Computed values

Calculations on the band of the symmetric N-H stretch of weakly hydrogen-bonded NH2 bonded to Si (one mode per cell) at the reacting site after the step N-H* + SiH3(NiPr2) → N-SiH3* + HNiPr2 on (0001) surface of β-Si3N4 bearing 6.0 NH2 and 6.0 NH per square nanometer (cell area 1.5 nm²) with r²SCAN+rVV10 (remark: not checked against measurements; the product may have lower forms) yield an infrared intensity (per cell, field normal to the surface) of 0.4 km/mol.
With PBEsol, we obtain for the band of the umbrella of CH3 bonded to C (one mode per cell) at the reacting site after the step O-H* + ZnEt2 → O-ZnEt* + C2H6 on hydroxylated m-HfO2(-111) surface (OH coverage: 2.3 nm⁻² terminal, 2.3 nm⁻² bridging) (cell area 1.3 nm²) (remark: not checked against measurements; the product may have lower forms) an infrared intensity (per cell, field normal to the surface) of 0.6 km/mol.
Calculations on the band of the antisymmetric Ge-H stretch of GeH3 bonded to Si (one mode per cell) at the reacting site after the step GeH4(g) → GeH3* + H* (at the two atoms of one dimer (bare Si and bare Si)) on clean Si0.25Ge0.75(001)-2×1 (cell area 2.5 nm²) with rev-vdW-DF2 (remark: not checked against measurements; the product may have lower forms) yield an infrared intensity (per cell, field normal to the surface) of 0.1 km/mol.
With PBEsol, we obtain for the band of the antisymmetric Si-C stretch of CH3 bonded to Si (mixed with the rock of CH3 bonded to Si; 2 modes per cell) at the reacting site after the step O-H* + SiMe3Cl → O-SiMe3* + HCl on hydroxylated α-Al2O3(0001), with 15.3 bridging OH per nm² (1.4 nm² cell) (remark: not checked against measurements; the product may have lower forms; rough, from few k-points) an infrared intensity (per cell, summed over both in-plane directions) of 7.4 km/mol.
Calculations on the band of the umbrella of GeH3 bonded to Si (one mode per cell) at the reacting site after the step GeH4(g) → GeH3* + H* (at the two atoms of one dimer (bare Si and bare Si)) on clean Si0.5Ge0.5(001)-2×1 (cell area 2.5 nm²) with PBEsol (remark: not checked against measurements; the product may have lower forms) yield an infrared intensity (per cell, field normal to the surface) of 86 km/mol.
With PBEsol, we obtain for the band of the bend of OH bonded to two In (one mode per cell) at the reacting site before the step O-H* + HfCl4 → O-HfCl3* + HCl on hydroxylated bixbyite In2O3(111), with 3.4 bridging OH per nm² (1.8 nm² cell) (remark: not checked against measurements) an infrared intensity (per cell, field normal to the surface) of 0.1 km/mol.
Calculations on the band of the symmetric C-H stretch of CH3 bonded to Si (one mode per cell) at the reacting site after the step SiH3CH3(g) → SiH2CH3* + H* (at neighbouring atoms of two dimers in one row (bare Si and bare Ge)) on clean Si(001)-2×1 (2.4 nm² cell) with r²SCAN+rVV10 (remark: not checked against measurements; this method's intensities are noisy on Si and Ge, and weak ones by twofold or more; the product may have lower forms) yield an infrared intensity (per cell, field normal to the surface) of 2.6 km/mol.
Calculations on the band of the umbrella of CH3 bonded to N (mixed with the antisymmetric deformation of CH3 bonded to N; 7 modes per cell) at the reacting site after the step Hf(NMe2)4 → Hf(NMe2)3* + NMe2* on clean (0001) surface of ruthenium (cell area 1.0 nm²) with rev-vdW-DF2 (remark: not checked against measurements; the product may have lower forms) yield an infrared intensity (per cell, field normal to the surface) of 2.3 km/mol.
With PBEsol, we obtain for the band of the bend of OH bonded to three La (mixed with the skeletal bend at OH bonded to three La; antisymmetric La-O stretch of OH bonded to three La; the 6th highest in wavenumber of 6 such; 10 modes per cell) on hydroxylated (0001) surface of hexagonal La2O3 with 10.0 OH groups per square nanometer (cell area 1.2 nm²) (remark: not checked against measurements; one of several forms of this termination; less sure, as it couples to atoms that were held; rough, from few k-points) an infrared intensity (per cell, summed over both in-plane directions) of 1000 km/mol.
Calculations on the band of the bend of CH bonded to two C and Ru (mixed with the C-C stretch of CH bonded to two C and Ru; the 4th highest in wavenumber of 5 such; 2 modes per cell) at the reacting site after the step O-H* + Ru(EtCp)(dmpd) → O-Ru(EtCp)* + Hdmpd (dmpd = 2,4-dimethylpentadienyl) on α-cristobalite SiO2(101) slab bearing 4.9 single silanols (≡Si-OH) per square nanometer of surface (cell area 1.6 nm²) with PBEsol (remark: not checked against measurements; the product may have lower forms) yield an infrared intensity (per cell, field normal to the surface) of 68 km/mol.
Calculations on the band of the antisymmetric deformation of NH3 bonded to Ga (mixed with the scissor of NH2 bonded to Ga; 6 modes per cell) on GaN(0001) with 0.75 ML NH2 and 0.25 ML NH3 on the top-layer Ga atoms (cell area 1.0 nm²) with PBEsol (remark: not checked against measurements; the slab has an unscreened polarization field; rough, from few k-points) yield an infrared intensity (per cell, summed over both in-plane directions) of 11 km/mol.
Calculations on the band of the umbrella of CH3 bonded to Si (3 modes per cell) at the reacting site after the step O-H* + SiMe3(NMe2) → O-SiMe3* + HNMe2 on 4H-SiC(0001) with one Si–OH bond at every outermost Si atom (cell area 1.0 nm²) with r²SCAN+rVV10 (remark: not checked against measurements; an idealized termination; the product may have lower forms) yield an infrared intensity (per cell, field normal to the surface) of 32 km/mol.
Calculations on the band of the bend of OH bonded to Ge (the higher in wavenumber of 2 such; 2 modes per cell) at the reacting site after the step O-H* + SiMe3(NMe2) → O-SiMe3* + HNMe2 on fully passivated Ge(100)-2×1 with one OH on each dimer atom along one side of the row and one H on each along the other (cell area 1.3 nm²) with PBEsol (remark: not checked against measurements; the product may have lower forms; rough, from few k-points) yield an infrared intensity (per cell, summed over both in-plane directions) of 500 km/mol.
With r²SCAN+rVV10, we obtain for the band of the free N-H stretch of weakly hydrogen-bonded NH2 bonded to Al and N (one mode per cell) at the reacting site after the step N2H4(g) → N2H3* + H* (at two bonded surface atoms (bare Al and bare N)) on clean AlN(10-10) (1.2 nm² cell) (remark: not checked against measurements; the product may have lower forms) an infrared intensity (per cell, field normal to the surface) of 6.0 km/mol.
Calculations on the band of the symmetric Hf-Cl stretch of Cl bonded to Hf (mixed with the motion of the slab's own bonds; one mode per cell) at the reacting site after the step O-H* + HfCl4 → O-HfCl3* + HCl on hydroxylated MgO(111), with 13.1 bridging OH per nm² (cell area 0.9 nm²) with r²SCAN+rVV10 (remark: not checked against measurements; the product may have lower forms; less sure, as it couples to atoms that were held) yield an infrared intensity (per cell, field normal to the surface) of 41 km/mol.
With rev-vdW-DF2, we obtain for the band of the As-H stretch of AsH bonded to three Al (one mode per cell) at the reacting site after the step AsH2C(CH3)3(g) → AsHC(CH3)3* + H* (at two bonded surface atoms (bare Al and bare As)) on clean AlAs(110) (1.4 nm² cell) (remark: not checked against measurements; the product may have lower forms) an infrared intensity (per cell, field normal to the surface) of 3.7 km/mol.